wurtzite GaN with Ca on 8.33% of the cation sites and Si on 8.33% of the cation sites, stress-free, one quasi-random Ga40Ca4Si4N48 cell, lowest unconstrained path found for polarization reversal in 48 formula units / r2SCAN+rVV10 / volume per cation site (TS): 23.59 Å3 / transition-state c/a ratio: 1.640 / calculated band gap (at the transition state): 2.01 eV
wurtzite AlN with Y on 8.33% of the cation sites, with the dopants filling whole columns along c, stress-free, Al44Y4N48 cell / r2SCAN+rVV10 / volume per cation: 21.76 Å3 / c/a lattice parameter ratio: 1.590 / mean wurtzite internal parameter u: 0.3837
Pca2₁ HfO2 with 6.25% Dy on cation sites, compensated by vacancies on 1.56% of O sites, zero external stress, single Hf30Dy2O63 SQS cell, lowest-lying free (unconstrained) switching path found, 32-f.u. cell / r2SCAN+rVV10 (remark: 4f levels left out) / volume per cation site (TS): 33.20 Å3 / calculated band gap (at the transition state): 3.93 eV
non-centrosymmetric orthorhombic ZrO2 (Pca2_1) with a cation-site Y fraction of 12.5%, a compensating O-site vacancy fraction of 3.12% and the dopants filling neighbouring cation sheets one at a time perpendicular to the a direction, σ = 0, Zr28Y4O62 cell, uniform +P → tetragonal → −P switching / r2SCAN+rVV10 (remark: the polar phase is strongly distorted; includes an atom's hop to another site) / volume per cation site (TS): 34.28 Å3 / calculated band gap (at the transition state): 4.36 eV
Sc- and Nb-codoped o-ZrO2 (Pca2₁), Sc at 6.25% and Nb at 6.25% of the cation sublattice, zero stress, one Zr28Sc2Nb2O64 special quasirandom structure (SQS) / r2SCAN+rVV10 / volume per cation: 33.63 Å3 / average anion off-centring along the polar direction, relative to the fluorite sites: 0.286 Å
polar orthorhombic (Pca21) HfO2, biaxial strain -2% in the (001) film plane, domain-wall-free switching through Pbcm with oxygen anions penetrating the cation planes / r2SCAN+rVV10 / volume per cation site (TS): 31.79 Å3 / calculated band gap (at the transition state): 4.70 eV
rock salt Ga0.75Sc0.25N with Lu on 2.08% of the cation sites, stress-free, one quasi-random Ga35Sc12LuN48 cell / r2SCAN+rVV10 / volume per cation: 19.91 Å3
polar orthorhombic (Pca21) ZrO2 with Sc on 6.25% of the cation sites and compensating vacancies on 1.56% of the O sites, (001) film at +2% biaxial strain, one quasi-random Zr30Sc2O63 cell / r2SCAN+rVV10 / volume per cation: 34.86 Å3 / average anion off-centring along the polar direction, relative to the fluorite sites: 0.249 Å / mean of the two in-plane normal stresses (positive in tension): 7.8 GPa
monoclinic (P21/c) Hf0.5Zr0.5O2 with Si on 6.25% of the cation sites, clamped to the polar phase's (001) plane at +3% biaxial strain, in its own lowest orientation, one quasi-random Hf15Zr15Si2O64 cell / r2SCAN+rVV10 / volume per cation: 35.39 Å3 / mean of the two in-plane normal stresses (positive in tension): 5.7 GPa
wurtzite AlN with Ga on 33.3% of the cation sites, stress-free, one quasi-random Al32Ga16N48 cell, lowest unconstrained path found for polarization reversal in 48 formula units / r2SCAN+rVV10 / volume per cation site (TS): 21.84 Å3 / transition-state c/a ratio: 1.633 / calculated band gap (at the transition state): 3.58 eV
layered hexagonal (held flat) GaN with Dy on 8.33% of the cation sites, stress-free, one quasi-random Ga44Dy4N48 cell / r2SCAN+rVV10 / volume per cation: 23.10 Å3 / c/a lattice parameter ratio: 1.401
polar orthorhombic (Pca21) Hf0.25Zr0.75O2 with Ce on 3.12% of the cation sites, zero stress, one Zr24Hf7CeO64 special quasirandom structure (SQS) / r2SCAN+rVV10 / volume per cation: 33.95 Å3 / average anion off-centring along the polar direction, relative to the fluorite sites: 0.284 Å
Ti:Hf0.5Zr0.5O2 in the antipolar Pbca phase, 6.25 cation% Ti, zero stress, one Hf15Zr15Ti2O64 special quasirandom structure (SQS) / r2SCAN+rVV10 / volume per cation: 32.92 Å3
Pca2₁ ZrO2 with 3.12% Ca on cation sites, compensated by vacancies on 1.56% of O sites, lattice-matched to the polar phase's (111) plane under +3% biaxial strain, own minimum-energy orientation, cation disorder from a single Zr31CaO63 SQS / r2SCAN+rVV10 / volume per cation: 35.10 Å3 / mean of the two in-plane normal stresses (positive in tension): 7.6 GPa
Ge-doped tetragonal Hf0.5Zr0.5O2 (P42/nmc) with 6.25% of the cation sites substituted, lattice-matched to the polar phase's (001) plane under -3% biaxial strain, own minimum-energy orientation, cation disorder from a single Hf15Zr15Ge2O64 SQS / r2SCAN+rVV10 (remark: the tetragonal cell is distorted, and is tetragonal only on average) / volume per cation: 32.85 Å3 / mean of the two in-plane normal stresses (positive in tension): -8.2 GPa
tetragonal (P42/nmc) ZrO2 with Ga on 12.5% of the cation sites and compensating vacancies on 3.12% of the O sites, clamped to the polar phase's (001) plane at 0% biaxial strain, in its own lowest orientation, one quasi-random Zr28Ga4O62 cell / r2SCAN+rVV10 (remark: the tetragonal cell is distorted, and is tetragonal only on average) / volume per cation: 33.67 Å3 / mean of the two in-plane normal stresses (positive in tension): 2.9 GPa